Computed values

formula & system & method & remark & result \\
\hline
a free-standing (101) film of 8 cation layers cut from polar orthorhombic (Pca21) ZrO2 & polar axis c, at -1.5% biaxial strain, bare, faces named by its polarization as cut & r²SCAN+rVV10 & not checked against measurements; the film left that phase as it relaxed, and what it became depends on the search & average cation Bader charge in cation layer 1 (counted from the positive polar surface) 2.60 e; average cation Bader charge in cation layer 2 (counted from the positive polar surface) 2.65 e; average cation Bader charge in cation layer 3 (counted from the positive polar surface) 2.69 e; average cation Bader charge in cation layer 4 (counted from the positive polar surface) 2.68 e; average cation Bader charge in cation layer 5 (counted from the positive polar surface) 2.68 e; average cation Bader charge in cation layer 6 (counted from the positive polar surface) 2.69 e \\
freestanding (111) film of orthorhombic TiO$_{2}$ (brookite, space group Pbca) with a thickness of 3 cation layers & indexed on a 9.2 × 5.4 × 5.1 Å cell, bare & r²SCAN+rVV10 & not checked against measurements & mean cation Bader charge Q$_{B}$ in cation layer 1 from the surface, averaged over the upper and lower faces 2.29 e; mean cation Bader charge Q$_{B}$ in cation layer 2 from the surface, averaged over the upper and lower faces 2.33 e \\
freestanding (112)-oriented tetragonal HfO$_{2}$ (P42/nmc) thin film with a thickness of 8 cation layers & indexed on a 3.6 × 3.6 × 5.2 Å cell, with 1 × (O added as a peroxide) on each face per 36 Å² cell & r²SCAN+rVV10 & not checked against measurements & average Bader charge on the cations of cation plane 1, counting from the surface of higher vacuum energy 2.60 e; average Bader charge on the cations of cation plane 2, counting from the surface of higher vacuum energy 2.64 e; average Bader charge on the cations of cation plane 3, counting from the surface of higher vacuum energy 2.68 e; average Bader charge on the cations of cation plane 4, counting from the surface of higher vacuum energy 2.67 e; average Bader charge on the cations of cation plane 5, counting from the surface of higher vacuum energy 2.65 e; average Bader charge on the cations of cation plane 6, counting from the surface of higher vacuum energy 2.69 e \\
freestanding (101)-oriented tetragonal Hf$_{0.5}$Zr$_{0.5}$O$_{2}$ (P42/nmc) thin film with a thickness of 5 cation layers & indexed on a 3.6 × 3.6 × 5.2 Å cell, Hf and Zr in alternate planes, at -3% biaxial strain, bare & r²SCAN+rVV10 & not checked against measurements & average cation Bader charge in cation layer 1 (counted from the positive polar surface) 2.67 e; average cation Bader charge in cation layer 2 (counted from the positive polar surface) 2.68 e; average cation Bader charge in cation layer 3 (counted from the positive polar surface) 2.68 e; average cation Bader charge in cation layer 4 (counted from the positive polar surface) 2.68 e; average cation Bader charge in cation layer 5 (counted from the positive polar surface) 2.68 e \\
a free-standing (10-10) film of 6 cation layers cut from wurtzite (P63mc) ZnO & 2×1 cell, with 2 HCl taken up on each face per 34 Å² cell & r²SCAN+rVV10 & not checked against measurements & mean cation Bader charge Q$_{B}$ in cation layer 1 from the surface, averaged over the upper and lower faces 1.27 e; mean cation Bader charge Q$_{B}$ in cation layer 2 from the surface, averaged over the upper and lower faces 1.27 e; mean cation Bader charge Q$_{B}$ in cation layer 3 from the surface, averaged over the upper and lower faces 1.27 e \\
free-standing (01$\bar{1}$2)-cut membrane of corundum-structured Al$_{2}$O$_{3}$ (R$\bar{3}$c) comprising 8 cationic layers & indexed on a 4.8 × 4.8 × 13.0 Å cell, in-plane lattice relaxed, with areas as cut, bare & r²SCAN+rVV10 & not checked against measurements & mean cation Bader charge Q$_{B}$ in cation layer 1 from the surface, averaged over the upper and lower faces 2.50 e; mean cation Bader charge Q$_{B}$ in cation layer 2 from the surface, averaged over the upper and lower faces 2.51 e; mean cation Bader charge Q$_{B}$ in cation layer 3 from the surface, averaged over the upper and lower faces 2.52 e; mean cation Bader charge Q$_{B}$ in cation layer 4 from the surface, averaged over the upper and lower faces 2.52 e \\